Calculated properties

crystal & functional & remark & n-type Schottky barrier [eV] & p-type Schottky barrier [eV] \\
\hline
P4/mbm V3B2(100) on I4/mmm Nd2O2Te(103) & r²SCAN+rVV10 with HSE06 band edges & this method failed a lab check: a barrier's change between two metals on one substrate; 4f levels left out & 0.671 & 1.50 \\